First-principles data

According to PET-OMat-S (machine-learned potential), TaCu₂Al in #99 (remark: without LO-TO splitting) has a top optical phonon of 307 cm-1.
According to DFT-LDA, ordered Sc₀.₅Al₀.₅N in #123 (biaxial ε∥ = -1.6%, (110) plane) (remark: without LO-TO splitting) has a top optical phonon of 693 cm-1.